| formula | symmetry | system | functional | result |
|---|---|---|---|---|
| rhombohedral In<sub>6</sub>AlSb<sub>7</sub> | R3m | - | HSE06 hybrid DFT | calculated bandgap energy 0.49 eV |
| V2Sn3S6Se4 | P3m1 | - | rev-vdW-DF2 | formation energy from the elements -0.54 eV/atom |
| TiSnSSe<sub>3</sub> | - | isolated sheet | r2SCAN meta-GGA | cell parameter a 3.648 Å; length of lattice vector b 6.508 Å; mean nearest-neighbor separation 2.557 Å; height difference Δz between the highest and lowest atoms 3.120 Å |
| orthorhombic C<sub>12</sub>H<sub>14</sub>Ru | P2<sub>1</sub>2<sub>1</sub>2<sub>1</sub> | - | r2SCAN+SOC | calculated bandgap energy 3.27 eV |